{"formula": "SrZrRh", "sg": "P4/nmm", "xc": "DFT (r2SCAN)", "interband part of Im ε(ω) at a photon energy of 3 eV": 11, "interband part of Im ε(ω) at a photon energy of 5 eV": 7.2}
{"formula": "CoFe2B2", "sg": "P4/mbm", "xc": "DFT (r2SCAN)", "partial DOS of Fe 3d states at EF per eV and Fe atom": 0.72, "partial DOS of Co 3d states at EF per eV and Co atom": 0.64, "partial DOS of B 2p states at EF per eV and B atom": 0.16}
{"formula": "SnPdRhSc", "sg": "F-43m", "xc": "DFT (r2SCAN)", "spectral reflectance R(λ) at 450 nm [%]": 40, "spectral reflectance R(λ) at 550 nm [%]": 37, "spectral reflectance R(λ) at 633 nm [%]": 41, "spectral reflectance R(λ) at 650 nm [%]": 45}
{"formula": "Ru3CrTa4", "sg": "P4/mmm", "xc": "DFT (r2SCAN)", "partial DOS of Ta 5d states at EF per eV and Ta atom": 0.71, "partial DOS of Cr 3d states at EF per eV and Cr atom": 0.29, "partial DOS of Ru 4d states at EF per eV and Ru atom": 0.75}
{"formula": "W3CsBr3Cl4", "sg": "P-31c", "xc": "r²SCAN+U+rVV10 shifted to the HSE06 gap", "photon energy hν at the 1 per micron onset of direct absorption [eV]": 4.23, "calculated absorption onset energy minus bandgap [eV]": 0.04, "photon energy hν at the 10 per micron onset of direct absorption [eV]": 4.28, "absorption coefficient at 589 nm from direct transitions [per μm]": 0.00, "theoretical maximum power conversion efficiency of a 0.5 μm thick solar cell from direct absorption [%]": 0.0}
{"formula": "RhCaP", "sg": "P2_13", "xc": "DFT (r2SCAN)", "modulus of elasticity in shear [GPa]": 21.4, "modulus of elasticity [GPa]": 59.9, "ν": 0.40, "ρ [g/cm3]": 4.93, "bulk modulus under hydrostatic loading [GPa]": 101, "A^U": 3.7}
{"formula": "Ag3PbBr2F6", "sg": "C2/m", "xc": "DFT (r2SCAN)", "ρ × λ (worst axis) [×10⁻¹⁶ Ω m²]": 110, "charge-current spin polarization Pj [%]": -58}
{"formula": "Au7In2Ge2", "sg": "C2/m", "xc": "DFT (r2SCAN)", "bare intraband plasma frequency ħω_p [eV]": 5.02, "minimum unscreened ħω_p over polarizations [eV]": 4.57, "energy of the lowest plasmon mode [eV]": 11.16, "localised surface plasmon Q factor (−ε1/ε2) for 633 nm light": 0.66, "solar-weighted absorptance of an optically thick sample [%]": 27, "T_lum (film thickness 10 nm) [%]": 17}